optB88-vdW run on NbS2, neutral Nb vacancy (VNb) in a sheet, 36-atom cell, S-rich (remark: doubtful: it includes the strain energy of another functional's geometry) finished: formation enthalpy = 2.21 eV
LDA run on VGaC2 (No. 186), (11-20) slab, 4.9 Å film (remark: doubtful: it includes the strain energy of another functional's geometry) finished: surface energy σ = 2.29 J m-2
PET-OMat-S (machine-learned potential) run on GeSc2Te4 (No. 119), (100) slab, 8.9 Å film finished: surface energy σ = 0.22 J m-2
PBE0@PBE run on AlGa4As5 (No. 8), (010) slab, 6.1 Å film finished: conduction band minimum below the vacuum level = 4.19 eV
PBE+D3(BJ) run on GaIn2Se3 (No. 1), Ge on the Ga site (GeGa) (site 2 of 2), 1 in 6 finished: ΔE_sub = 1.43 eV
PBEsol run on Ta2LaKO6 (No. 65), P on the O site (PO) (site 1 of 3), 1 in 18 finished: cell length a = 5.680 Å, cell parameter along the b axis = 5.690 Å, cell parameter along the c axis = 8.344 Å, average of the 2 shortest interatomic distances from the doping site = 2.245 Å, atomic volume change ΔΩ/Ω_0 = 4.208 %
r2SCAN+SOC run on Pt3Se2Te4 (Cm), (010) surface, 6.0 Å film finished: work function = 5.22 eV
MACE-MPA-0 (machine-learned potential) run on tetragonal LaC2 (I4/mmm), neutral H interstitial, 24-atom cell, La-rich finished: formation enthalpy = 0.05 eV
PBEsol run on Nb5TaN6 (No. 25), neutral N vacancy (VN) (site 2 of 4), 24-atom cell, from the pure elements finished: formation enthalpy = 4.95 eV
PBEsol run on Sn4Sr3BaO12 (No. 229) (remark: doubtful: the cell and its end members may not have kept one structure) finished: mixing energy relative to BaSnO3 and SrSnO3 in the Pm-3m structure = 0.870 meV/atom
HSE06@PBE run on tetragonal LaOCl, (100) slab, 8.3 Å film finished: conduction band minimum below the vacuum level = 0.83 eV
PET-OMAD-S (machine-learned potential) run on In4Ga4Sb3AsBi4 (No. 160) finished: C44 = 16.24 GPa, maximum zone-centre vibrational frequency of the computational cell = 200.7 1/cm, mixing energy relative to InGaSbBi and InGaAsBi in the R3m structure = 12.54 meV/atom
TPSS run on zinc-blende ZnO, (110) slab, 8.0 Å film finished: conduction band minimum below the vacuum level = 4.49 eV; vs experimental value: ZnO (phase not stated): electron affinity = 4.1 eV (from conduction band level relative to vacuum)
LAK run on CsCl-type FeCo, Ru on the Co site (RuCo), 25% Ru finished: D(E) averaged from about 0.4 eV below to about 0.4 eV above E_F = 0.240 states/eV per atom, spin polarization near the Fermi level = 6.16 %, total spin moment per cell = 18.7 Bohr magnetons, largest atomic spin magnetic moment = 3.154 Bohr magnetons
PBEsol run on NbTiSi4 (No. 22), (110) slab, 4.1 Å film finished: mean NN distance = 2.479 Å, extent of the slab's atomic coordinates along the surface normal = 2.665 Å, shortest interatomic distance d_min = 2.405 Å
r²SCAN run on half-Heusler CoTiSb finished: electron band mass = 2.02 m₀